First-principles data

the monoclinic Sr3CuRhO6(100) surface (C2/c, #15) was studied in DFT-r2SCAN, where its surface energy per unit area equals 1.2 J/m².
the monoclinic Zn2Ge2AsP3(201) surface (C2, #5) was studied in DFT-r2SCAN, where its surface energy per unit area equals 0.9 J/m².
Within DFT-r2SCAN, the (111) surface of Ag2Au2In (C2/c) is found to have a surface energy per unit area of 0.9 J/m².
Within DFT-r2SCAN, the tetragonal Fe5SiB2(001) surface (I4/mcm, #140) is found to have a surface energy per unit area of 2.3 J/m².
Within r²SCAN+rVV10, the (20-1) surface of Ta2NbTe6 (C2/m) is found to have a surface energy per unit area of 0.2 J/m².
the tetragonal LuIrPtSi2(001) surface (P4/nmm, #129) was studied in DFT-r2SCAN, where its surface energy per unit area equals 1.9 J/m².
the monoclinic In2GeI8(010) surface (C2/m, #12) was studied in r²SCAN+rVV10, where its surface energy per unit area equals 0.1 J/m².
Within DFT-r2SCAN, the tetragonal Al2AsP(112) surface (P-4m2, #115) is found to have a surface energy per unit area of 0.9 J/m².
Within DFT-r2SCAN, the rhombohedral In3CrO6(21-31) surface (R-3, #148) (remark: may be polar) is found to have a surface energy per unit area of 1.4 J/m².
the tetragonal Hf2Zn(105) surface (I4/mmm, #139) was studied in DFT-r2SCAN, where its surface energy per unit area equals 2.0 J/m².
The (2-10) surface of Li6Sn2O7 (P-1) was studied in DFT-r2SCAN, where its surface energy per unit area equals 0.8 J/m².
Within DFT-r2SCAN, the tetragonal FePd6Bi(112) surface (P4/mmm, #123) is found to have a surface energy per unit area of 1.2 J/m².
The (110) surface of Hg4SeS3 (Pmn21) was studied in r²SCAN+rVV10, where its surface energy per unit area equals 0.3 J/m².
Within DFT-r2SCAN, the hexagonal Sc2Mn3Cu9As7(12-30) surface (P-6, #174) is found to have a surface energy per unit area of 1.0 J/m².
Within DFT-r2SCAN, the (104) surface of Zr4MoZn3 (P4/mmm) is found to have a surface energy per unit area of 1.9 J/m².
the tetragonal TlCuMnS2(001) surface (I-4m2, #119) was studied in DFT-r2SCAN (remark: may be polar), where its surface energy per unit area equals 0.6 J/m².